ScSbSe3, 2D form; DFT-LDA (remark: doubtful); ionization energy: 6.5 eV
thortveitite-type In2Ge2O7; HSE06 hybrid DFT; calculated band gap: 3.9 eV; vs observed: band gap = 4.43 eV
B1 ZnTe; WC; density of states within about 0.2 eV of the Fermi level: 0.510 states/eV per atom; mean Fermi velocity: 6.684 10⁵ m/s
Ag2LiCl3 (Cmcm); revTPSS; hole mass (harmonic mean over directions): 0.720 m_e; median energy of the optical transitions: 7.972 eV; energy relative to the I4/mmm order: -4.719 meV/atom
Ni2BaO3 (Cmmm); PET-OMat-S (machine-learned potential) (remark: doubtful: it relaxed to a cell whose proportions differ from the given one's by over 8%; without LO-TO splitting); top optical phonon: 572 cm-1
TiBaSe3 (Pm-3m); MACE-MPA-0 (machine-learned potential); bulk modulus: 51 GPa
TiS3 (P21/m), +3% shear strain between [010] and [001]; HSE06+D3; mean distance to the nearest neighbour: 2.225 Å; shortest distance from S to its first shell of neighbours: 2.013 Å; longest distance from S to its first shell of neighbours: 2.631 Å
Ru2La3Ge3 (C2/m), biaxially strained by +2% in the (010) plane; HSE06 hybrid DFT; calculated band gap: 0.0 eV
GaNi2Y (P6_3/mmc), biaxially strained by -1.5% in the (0001) plane; r2SCAN meta-GGA; lattice constant a: 4.048 Å; lattice constant c: 9.019 Å; density: 7.163 g/cm³; mean distance to the nearest neighbour: 2.495 Å; shortest distance from Ga to its first shell of neighbours: 2.397 Å; longest distance from Ga to its first shell of neighbours: 2.397 Å
Pd8TeS (P-4), +3% shear deformation between [110] and [001]; TM; density of states within about 0.2 eV of the Fermi level: 0.491 states/eV per atom
Al5GaAs6 (Pmm2); HSE06 hybrid DFT; calculated band gap: 2.1 eV
Bi2CuK4Rb (R-3m); AM05; energy of formation: -0.3 eV/atom
Ta8Co2AlGa (P422), -1% biaxial strain in the (001) plane; r2SCAN meta-GGA; volume: 16 Å³/atom
Zn5PbSe2Te4 (P3m1); PBEsol0; calculated band gap: 1.4 eV
Al6N5As (R3), under biaxial strain of +1% in the (0001) plane, other dimensions fixed; rSCAN; calculated band gap: 2.6 eV
Pb3RuY3Ge2 (P-62m); v2-sregTM; density of states within about 0.2 eV of the Fermi level: 0.497 states/eV per atom